Simulation summary

| Crystal | Space group | Case | Functional | Result |
|---|---|---|---|---|
| Cr<sub>2</sub>Hg<sub>4</sub>As<sub>3</sub>I<sub>3</sub> | Pm | ε<sub>biax</sub> = +1.5% in the (100) plane | LDA | total magnetic moment per atom 0.65 Bohr magnetons per atom |
| ScGa<sub>5</sub>N<sub>6</sub> | R3 | - | MACE-MPA-0 (machine-learned potential) | Voigt–Reuss–Hill shear modulus 84.25 GPa; VRH-averaged elastic modulus E 212.8 GPa; elastic modulus C<sub>11</sub> 275.7 GPa; elastic modulus C<sub>12</sub> 105.5 GPa; elastic modulus C<sub>13</sub> 74.06 GPa; elastic modulus C<sub>33</sub> 286.7 GPa |
| AlGaNP | R3m | pressure: 10 GPa | PET-MAD-S 1.6 (machine-learned potential) | lowest optical-branch frequency at the BZ center (negative for an imaginary mode) 120.1 cm^-1 |
| CdPbTe<sub>2</sub> | P3m1 | - | PBE | theoretical minimum direct band gap 1.356 eV |
| Ga4Sb3As | P-43m | - | PET-MAD-S 1.6 (machine-learned potential) | enthalpy of formation -0.27 eV per atom |
| nickeline (NiAs) | - | - | PBE | DOS within ~0.2 eV of E<sub>F</sub> 0.594 states/eV per atom; mean carrier speed at the Fermi energy 5.317 10⁵ m/s |
| Ni3InBi | P-6m2 | - | MACE-MPA-0 (machine-learned potential) | bulk modulus K 99 GPa |
| ordered SnS<sub>1.75</sub>Te<sub>0.25</sub> | R3m | ε<sub>biax</sub> = +2% in the (0001) plane | PBEsol | volume per atom 25.0 Å³ per atom |